We ran DFT (LDA) on Gd-substituted polar orthorhombic HfO2 with Gd on 12.5% of cation sites and 3.12% of the O sites vacant to compensate it ((111) thin film under -2% epitaxial strain, equal biaxial, one Hf28Gd4O62 SQS supercell, single-domain, Cartesian 1 along the longest lattice vector of the polar cell, 3 along +P with fluorite as the zero of polarization) (remark: not checked against measurements) and found that its elastic tensor component C44 is 80 GPa, its elastic tensor component C55 is 82 GPa and its elastic tensor component C66 is 111 GPa.

We ran DFT (LDA) on rutile TiO2 with 2 Y_Ti and 1 V_O per 8-f.u. cell (lowest-energy configuration found, (110) film epitaxially strained to MoO2, space group C2, axes of the ideal rutile cell with a ≤ b) (remark: the same calculation in PBEsol on the r2SCAN+rVV10 structure missed its lab check; the rutile cell is partly reconstructed; functionals give different space groups; for one orientation of the dopants) and found that its aa component of the electronic dielectric tensor is 5.20, its ε^∞_bb is 5.20 and its ε^∞_cc is 5.70.

When the reaction IrCp(CO)2(g) + AlI3(g) + 1/2 H2(g) → IrAl(s) + CpH(g) + 2 CO(g) + 3/2 I2(g) is calculated with rev-vdW-DF2 (remark: this method missed its lab check, putting depositions too far uphill), the electronic reaction energy ΔEr is 2.06 eV, the Gibbs reaction energy at 200 °C, all gases at 1 bar each is 0.75 eV, the Gibbs reaction energy at 300 °C, all gases at 1 bar each is 0.49 eV and the Gibbs reaction energy at 400 °C, all gases at 1 bar each is 0.24 eV.

When the aluminum–titanium neutral-atom pair in isolation (lowest-energy electronic solution found, classical scattering integral over the repulsive part of the pair potential, energy as ECM) is calculated with scalar-relativistic PBE0 (remark: not checked against measurements), the transport cross section at 100 eV is 3.16 Å², the transport cross section at 300 eV is 1.75 Å², the transport cross section at 1000 eV is 0.765 Å² and the transport cross section at 3000 eV is 0.340 Å².

When a substrate-free film of 11 cation planes cut parallel to (210) from a halite-type MgO crystal (Fm-3m) (no adsorbates) is calculated with one-shot HSE06 on r²SCAN+rVV10 orbitals and geometries (remark: not checked against measurements; the k-mesh can miss a band edge), the two-surface average ionization energy (IE) is 6.40 eV, the electron affinity E_vac − EC (avg. of both sides) is 1.68 eV and the calculated band gap (counting any surface states) is 4.71 eV.

We ran r²SCAN-D4/SMD//B3LYP-D4 on F⁻-promoted Si–O bond hydrolysis of the SiO2 cluster model Si(OSiH3)(OH)2-OSiH3 in water (3 additional explicit H₂O, etchant at 1 mol L⁻¹, associative reaction path) (remark: this method missed its lab check) and found that its activation free energy at 25 °C (largest rise from the reactants or any earlier minimum) is 63.4 kJ/mol and its common logarithm of the transition-state theory (TST) rate per bond per second in 1 molar etchant at 25 °C is 1.7.

We ran harmonic transition-state theory on r²SCAN+rVV10//rev-vdW-DF2 on Al–CH3CH(CH2)CH3 bond cleavage in Al(CH3CH(CH2)CH3)2I* giving Al(CH3CH(CH2)CH3)I* + CH3CH(CH2)CH3* on the Al termination of Al3Ti(110) (remark: the same calculation in rev-vdW-DF2 missed its lab check on barriers; no saddle, as the path falls straight to the products) and found that its log10(k1/s⁻¹), forward step, T = 200 °C is 13.0, its log10(k1/s⁻¹), forward step, T = 300 °C is 13.1, its log10(k1/s⁻¹), forward step, T = 400 °C is 13.1, its log10 of the reverse rate constant in s⁻¹ at 300 °C, per site at unit coverages is 10.2 and its log10 of the reaction probability per incident gas molecule at 300 °C is 0.0.

We ran LAK on r²SCAN geometries on an O atom (bonded to 1 Ga and 2 Zn; 3.58 Å from the defect) at an O vacancy holding two H (charge +2; as one H on metal and a hydroxyl; the missing O was bonded to 2 In and 1 Ga; nearest metals Ga at 1.9 Å, In at 2.1 Å, In at 2.2 Å, Ga at 3.2 Å and Ga at 3.2 Å) in a-InGaZnO (In:Ga:Zn = 1:3:2) (remark: such values missed their lab check; a learned potential made the glass) and found that its ¹⁷O C_Q is 4.85 MHz.